We ran ωB97M-V/SMD//B3LYP-D4 with no outer waters on the aqueous [NiF(OH)(H2O)4] complex (octahedral, S = 1) and found that its Ni–F Wiberg BO is 0.19, its Ni-OH bond order (Wiberg) is 0.26 and its Wiberg bond index (WBI) of the Ni–water bond is 0.14.